DFT results

Within r²SCAN-D4//ωB97X-D3(BJ), gaseous Co(iPr-amd)2 (name: bis(N,N'-diisopropylacetamidinato)cobalt) (remark: not checked against measurements; the double hybrid and the other functionals disagree; the ion is at best metastable) is found to have an adiabatic electron affinity of 0.08 eV and a VDE (anion) of 0.78 eV. Within r²SCAN, the Ga_Al–V_O pair in θ-Al2O3 (C2/m, no. 12) (charge-state-specific ground-state geometry) (remark: not checked against measurements) is found to have an Ω_rel at q = 0 of -0.2 Å3, a formation energy sensitivity to equibiaxial tensile strain in the (001) plane for the defect with charge 0, ∂E_form/∂ε of 41 meV/% and a strain coefficient of the formation energy for uniaxial stress along [100], tension positive, charge state q = 0 of -37 meV/%.